Simulation summary

1. tetrafluorophosphorane (Pnma): BSE on r²SCAN linear dichroism at the P 1s absorption edge 1.31 Mb, BSE depth of the lowest-energy P K-edge XAS peak below the CBM 6.6 eV
2. SiPF<sub>7</sub> (Pmn2<sub>1</sub>): BSE on r²SCAN linear dichroism at the P 1s absorption edge 1.71 Mb, BSE depth of the lowest-energy P K-edge XAS peak below the CBM 7.1 eV
3. PH<sub>2</sub>F<sub>3</sub> (Imm2): BSE on r²SCAN linear dichroism at the P 1s absorption edge 1.45 Mb, BSE depth of the lowest-energy P K-edge XAS peak below the CBM 5.8 eV
4. phosphoryl fluoride (R3m): BSE on r²SCAN linear dichroism at the P 1s absorption edge 1.63 Mb, BSE depth of the lowest-energy P K-edge XAS peak below the CBM 3.7 eV